Task: estimate the PBEsol result for orthorhombic Ir3Co2Y in Cmmm, No. 65.
Answer: formation energy from the elements -0.2 eV atom⁻¹

Task: estimate the r2SCAN result for rutile SnO2 (101) (thickness t = 5.3 Å).
Answer: γ_surf 1.6 J/m2